Calculated properties

* amorphous HfO2 with a surface OH density of 6.7 nm⁻², surface Hf atom (bonded to 6 O, and to Cl of the adsorbate; 3.3 Å below the adsorbate-free surface's top heavy atom; one of 2 alike) beside intact adsorbed ZrCl4, surface concentration Γ = 0.84 nm⁻²: r2SCAN ΔSCF on r2SCAN+rVV10 geometries (remark: its lab check passed, but had no case like this; one small patch, and a learned potential made the glass; a bond of the surface opens; less sure for a transition metal in a compound) Hf 4f7/2 chemical shift referenced to the substrate's own Hf 4f7/2 line 0.17 eV, initial-state Hf 4f7/2 chemical shift referenced to the substrate signal 0.18 eV, final-state relaxation term in BE(Hf 4f7/2) − BE(substrate Hf 4f7/2) -0.01 eV
* α-cristobalite SiO2(101) with 4.9 single silanols per nm², Hf atom (in C8H14HfNO; bonded to O, N and 5 C, and to O of the surface) of the adsorbed product of the step O-Hf(C5H5)(NMe2)2* + MeOH → O-Hf(C5H5)(NMe2)(OMe)* + HNMe2 (earlier: HfCp(NMe2)3 binds at O-H and loses NMe2 as HNMe2), coverage 0.61 per nm²: PBEsol ΔSCF on r2SCAN+rVV10 geometries (remark: not checked against measurements; the product may have lower forms; less sure for a transition metal in a compound) ΔBE(Hf 4f7/2) relative to Hf bonded to 3 N and 5 C in HfCp(NMe2)3(g) 1.06 eV